First-principles data

compound	symmetry	functional	remark	SrLiSn–SrAuSn mixing energy (P-6m2 endmembers as reference) [meV/atom]
Sn₃AuLi₂Sr₃	R32, No. 155	r2SCAN+SOC	doubtful: the cell and its end members may not have kept one structure	12.65